PBE run on Zr2CN (P-3m1) finished: density of states within about 0.2 eV of the Fermi level = 0.336 states/eV per atom, mean Fermi velocity = 4.876 10⁵ m/s
PBE run on TiTa3NbC5 (Imm2) finished: volume = 11.0 Å³/atom
PET-MAD-S 1.6 (machine-learned potential) run on (100) GaAlS3 surface (C2/m, #12), 15.1-Å-thick slab finished: surface energy = 0.23 J/m2
PBE run on WC (tungsten monocarbide) (P6_3/mmc, #194) finished: lattice constant a = 2.920 Å, lattice constant c = 5.759 Å, density = 15.30 g/cm³, mean distance to the nearest neighbour = 2.217 Å, shortest distance between two atoms = 2.217 Å [observed: WC (simple hexagonal, P-6m2): density = 15.7 g/cm³]
PBEsol run on HfZrTiN3 (Imm2), (010) surface, 4.4 Å film finished: surface energy = 1.62 J/m2
r2SCAN run on vacancy-ordered double perovskite rubidium hexachlorotellurate(IV) finished: formation energy = -1.48 eV/atom [observed: formation enthalpy = -1237 kJ/mol, or -1.425 eV/atom (single crystal, 298 K)]
PBE run on AuCuSnBi (Pmm2, #25), substitutional Pb impurity at the Sn site (next to 4 Au and 2 Cu), 12.5% Pb doping finished: lattice constant a = 4.347 Å, lattice constant b = 5.486 Å, lattice constant c = 7.796 Å, mean distance from the doped site to its 6 nearest neighbours = 2.969 Å, change in volume per atom = 0.592 %
rVV10 run on TaPO5, (100) film, about 10 Å thick (on the ordered crystal's own axes) finished: electron affinity = 5.13 eV